Relaxed structures from a DFT study of a recoiling Ga atom in InGaAs2; CuAu-ordered zinc blende structure, bonded to 4 As, 144-atom cell at 0 K, 30° from pointing at a bonded neighbour, on a line that passes 0.6 Å from the Ga atom 4.1 Å ahead

They can include metastable forms, forms that only their symmetry keeps from distorting, and reference structures, such as a clean host or a free molecule. Many lattices were held, and may come from another functional. Learned potentials proposed many of the starting structures, and made any amorphous part.

A supercell after a recoil (72 As, 36 Ga and 36 In atoms), relaxed in r2SCAN:
144
Lattice="12.4592 0 11.8422 0 12.4592 11.8422 -12.4592 0 11.8422" pbc="T T T"
In -4.061 0.015 5.928
In 0.073 0.008 5.921
In 0.058 4.14 5.941
As 4.208 2.041 7.491
As -4.064 2.068 7.544
As 0.048 2.071 7.538
As 0.032 6.181 7.58
Ga -6.131 2.076 8.931
Ga 2.141 2.071 8.862
Ga 6.239 2.083 8.902
Ga 2.151 6.199 8.878
Ga -2.006 2.083 8.95
Ga -2.059 6.14 8.978
As 2.122 4.132 10.248
As -6.161 4.186 10.213
As -1.991 8.281 10.247
As 2.182 8.284 10.242
As -10.223 0 10.288
As -2.006 0.009 10.304
As 6.284 4.168 10.253
As -5.925 0.106 10.434
As -2.19 4.082 10.414
In 8.4 0.003 11.829
In 0.014 4.111 11.824
In 4.199 4.159 11.845
In -4.085 8.296 11.806
In 0.095 8.29 11.829
In -8.103 0.025 11.875
In -4.373 3.84 12.137
In -3.802 0.46 12.24
As 0.126 2.025 13.416
As 4.254 2.069 13.427
As 8.409 2.086 13.422
As -8.184 2.18 13.419
As -4.105 6.204 13.369
As 0.084 6.209 13.413
As 4.24 6.234 13.438
As 0.08 10.37 13.425
As -5.855 2.443 14.316
Ga -2.156 1.77 14.412
Ga -2.035 6.273 14.709
Ga -6.145 6.363 14.745
Ga 2.18 2.054 14.788
Ga 6.332 2.07 14.789
Ga 10.486 2.055 14.794
Ga 2.157 6.243 14.782
Ga 6.32 6.206 14.8
Ga -2.003 10.377 14.782
Ga 2.158 10.397 14.786
Ga -10.267 2.086 14.852
As -2.067 4.072 15.941
As -6.207 4.242 16.024
As -6.22 0.032 16.076
As 2.191 4.144 16.128
As -2.012 8.303 16.147
As 6.327 0.007 16.159
As 6.319 4.133 16.156
As 10.457 4.117 16.168
As -10.331 4.172 16.172
As 2.147 8.317 16.152
As 6.325 8.26 16.165
As -6.157 8.367 16.178
As -1.995 12.444 16.156
As 2.166 12.456 16.182
Ga -2.029 2.001 17.623
In 0.081 4.191 17.649
In -8.248 4.108 17.734
In -4.142 4.204 17.66
In 0.065 8.327 17.746
In 4.234 8.294 17.734
In 4.25 4.128 17.766
In 8.382 4.123 17.773
In -8.21 8.332 17.808
In -4.076 8.334 17.765
In 8.393 8.269 17.77
In 4.276 12.387 17.756
As -4.152 2.05 19.316
As 0.118 2.064 19.329
As -8.223 6.203 19.337
As -4.1 6.227 19.332
As 0.045 6.221 19.31
As 4.218 6.221 19.329
As 4.274 2.05 19.364
As 8.385 6.201 19.368
As 4.225 10.338 19.367
As 8.395 10.335 19.389
As -8.15 10.412 19.429
As -4.056 10.402 19.377
As 0.063 10.392 19.366
Ga -2.019 2.063 20.723
Ga 2.222 2.057 20.74
Ga -6.167 6.239 20.723
Ga -2.017 6.216 20.698
Ga 2.138 6.214 20.672
Ga 6.296 6.234 20.695
Ga 2.152 10.356 20.704
Ga 6.299 10.366 20.724
Ga 10.479 10.361 20.735
Ga -10.241 10.381 20.761
Ga -2.003 10.397 20.758
Ga -6.06 10.47 20.836
As 2.198 12.438 22.046
As -2.012 4.148 22.073
As 2.115 4.158 22.052
As -6.142 8.324 22.091
As -2.009 8.29 22.074
As 2.13 8.276 22.05
As 6.292 8.299 22.071
As 10.491 12.448 22.083
As 6.316 12.45 22.082
In 4.207 4.22 23.606
In 4.206 8.313 23.646
In 0.138 12.431 23.636
In 0.069 4.138 23.683
In -4.087 4.181 23.682
In -8.214 8.322 23.697
In 0.075 8.273 23.664
In -4.073 8.392 23.69
In 4.241 12.448 23.678
In -12.337 12.454 23.683
As 0.127 2.066 25.284
As 0.077 6.214 25.282
As -4.067 6.272 25.27
As 4.216 6.261 25.259
As -8.205 10.392 25.299
As 0.091 10.35 25.251
As 4.229 10.37 25.27
As 8.383 10.373 25.256
As -4.093 10.499 25.271
Ga -1.999 6.181 26.647
Ga 2.16 6.245 26.643
Ga -2.013 10.23 26.574
Ga 2.153 10.34 26.631
Ga 6.314 10.41 26.625
Ga -6.14 10.373 26.712
As -1.984 8.233 28.022
As 2.161 8.298 28.049
As -2.013 12.287 27.973
As 2.198 12.427 27.983
In -4.236 12.308 29.541
In 0.075 8.25 29.647
In 0.156 12.341 29.589
In 4.258 12.437 29.611
As 0.121 10.335 31.246
